{"compound": "Zr2NiAl8", "space_group": "P4/mmm, #123", "method": "DFT (PBEsol)", "formation energy [eV per atom]": -0.49}
{"compound": "Be2ZnSSe2", "space_group": "Cmc2_1, #36", "method": "mBEEF", "formation energy [eV per atom]": -0.90}
{"compound": "Ti2HgI2Br2", "space_group": "C2/m, #12", "method": "PET-OMAD-S (machine-learned potential)", "remark": "without LO-TO splitting", "highest zone-center phonon frequency [cm⁻¹]": 285}
{"compound": "CaCdOTe", "space_group": "P6_3mc, #186", "method": "DFT (PBEsol)", "lowest optical phonon at the zone centre (negative if imaginary) [cm⁻¹]": 39.05}
{"compound": "ZnSb2Te", "space_group": "R3m, #160", "method": "SevenNet-0+D3(BJ) (machine-learned potential)", "remark": "without LO-TO splitting", "highest zone-center phonon frequency [cm⁻¹]": 184}
{"compound": "InGa2Al3Sb6", "space_group": "P3m1, #156", "system": "under biaxial strain of +2% in the (11-20) plane", "method": "r2SCAN+SOC", "remark": "doubtful: the gap is so narrow that the bands may be crossed or inverted", "calculated smallest direct gap [eV]": 0.037}
{"compound": "LiSc3Pd4", "space_group": "Im-3m, #229", "method": "DFT-LDA", "density of states within about 0.4 eV of the Fermi level [states/eV per atom]": 0.601, "energy of mixing from ScPd and LiPd in the Pm-3m structure [meV/atom]": -14.69}
{"compound": "V2PdGa", "space_group": "P4/mmm, #123", "method": "MACE-MPA-0 (machine-learned potential)", "volume [Å³ per atom]": 13.9}